Computed values

| Crystal | Space group | Case | Theory | Remark | Result |
|---|---|---|---|---|---|
| Sc4AsPSb2 | P4/mmm | - | MACE-MPA-0 (machine-learned potential) | - | excess enthalpy over a mechanical mixture of P4/mmm Sc2AsSb and P4/mmm Sc2PSb 2.140 meV atom⁻¹ |
| GdPdIn (10-10) | P-62m | t_film = 13.1 Å | PBEsol | - | DOS within ~0.2 eV of EF 0.951 states/eV per atom; spin polarisation near the Fermi level -18.10 %; maximum site-projected spin moment 7.016 μB |
| Cd3Zn5S5Se3 | Cm | Br substituting for Se (next to 2 Cd and 2 Zn), 1 in 6 | PBEsol | - | energy of substitution 1.06 eV |
| Sc2Pd2Pb | P4/mbm | Al substituting for Pb, 1 in 6 | HSE06 | - | DOS within ~0.4 eV of EF 0.436 states/eV per atom |
| LaBrI2 | P21/m | - | PBEsol | - | Debye temperature (elastic) 162.4 K |
| ScPt9Sn2 | P4/mmm | neutral Pt vacancy (site 4 of 4), 24-atom cell, from the pure elements | r²SCAN+SOC | doubtful: it includes the strain energy of another functional's geometry | defect formation energy 1.24 eV |
| MnFeNiGa | F-43m | - | PET-OMat-S (machine-learned potential) | - | longitudinal wave velocity of the polycrystalline aggregate 5.828 km s⁻¹; aggregate shear-wave velocity VS 3.110 km s⁻¹; Debye temperature (elastic) 453.5 K |
| CsRbHCl | R3m | (11-20) surface, 6.8 Å film | r2SCAN | - | computed VBM–CBM gap 3.12 eV |